Calculated properties

Crystal, System, Theory, Remark, "Change in vacuum level on surface modification, aligned to the potential in the slab interior [eV]"
"GaN(10-10) terminated by one NH2 per top Ga and one H per top N, after NH2→F substitution of 4.1 per nm²", "periodic surface cell, 0.99 nm² in area", rev-vdW-DF2//r²SCAN+rVV10, -, 1.48
rearranged OH-terminated amorphous SiO2 after adsorption of 1.4 HF/nm², "periodic surface cell, 1.45 nm² in area", rev-vdW-DF2//r²SCAN+rVV10, "a rebuilt layer, which a real surface needn't reach; one patch of a glass that a learned potential made", 0.74